DFT results

1. CoInZrSe$_3$ (Cmcm): r2SCAN effective mass of holes in the c direction 0.20 mₑ, hole eff. mass (a direction) 1.1 mₑ, hole effective mass along b 2.9 mₑ
2. Sn$_7$GeO$_{16}$ (Immm): r2SCAN hole eff. mass (a direction) 1.4 mₑ, hole effective mass along b 1.5 mₑ, effective mass of holes in the c direction 2.1 mₑ
3. Ba3SrBi2S (Immm): r2SCAN+rVV10 effective mass of holes in the c direction 0.43 mₑ, hole eff. mass (a direction) 0.57 mₑ, hole effective mass along b 1.3 mₑ
4. Li2TlAg3Br6 (C2/m): r2SCAN+rVV10 effective mass of holes in the c direction 0.36 mₑ, hole effective mass along b 0.54 mₑ, effective mass of holes normal to the (100) plane 31 mₑ
5. RbK3Cd2H8 (P-3m1): r2SCAN m* of holes parallel to the (001) plane 3.9 mₑ, effective mass of holes in the c direction 3.2 mₑ
6. In$_5$Br$_3$Cl$_2$ (C2/m): r2SCAN+rVV10 hole effective mass along b 0.26 mₑ, m$_h$ at 25° to the (001) plane normal 0.27 mₑ, effective mass of holes at an angle of 6° to [10−1] 0.36 mₑ
7. Ra4SeS3 (Cmmm): r2SCAN+rVV10 hole eff. mass (a direction) 1.0 mₑ, effective mass of holes in the c direction 1.0 mₑ, hole effective mass along b 1.2 mₑ
8. LuAsO$_4$ (I4$_1$/amd): r2SCAN m* of holes parallel to the (001) plane 2.9 mₑ, effective mass of holes in the c direction 4.5 mₑ
9. Rb$_3$Sc(OH)$_6$ (R-3c): r2SCAN m* of holes parallel to the (001) plane 9.4 mₑ, effective mass of holes in the c direction 15 mₑ
10. Mg$_2$SnBr$_6$ (P-31m): r2SCAN+rVV10 m* of holes parallel to the (001) plane 2.0 mₑ, effective mass of holes in the c direction 1.2 mₑ
11. Fe9O10 (P-1): r2SCAN+U hole effective mass at 45° from the a axis 6.4 mₑ
12. RbMnP (P4/nmm): r2SCAN+rVV10 m* of holes parallel to the (001) plane 0.57 mₑ
13. KPr(CO3)2 (C2/c): r2SCAN effective mass of holes at an angle of 17° to [101] 3.1 mₑ, hole effective mass along b 5.2 mₑ, effective mass of holes at an angle of 5° to [10−1] 17 mₑ
14. Ca$_5$P$_3$H (P6$_3$/mcm): r2SCAN m* of holes parallel to the (001) plane 0.38 mₑ, effective mass of holes in the c direction 0.19 mₑ
15. InAlTe$_3$ (P2$_1$/c): r2SCAN+rVV10 m$_h$ at 17° to the (100) plane normal 0.53 mₑ, hole effective mass along b 1.1 mₑ, valence-band hole effective mass at an angle of 17° to c 1.5 mₑ
16. RbBaVS$_4$ (P2$_1$/m): r2SCAN+rVV10 hole effective mass along b 0.66 mₑ, hole eff. mass (a direction) 2.9 mₑ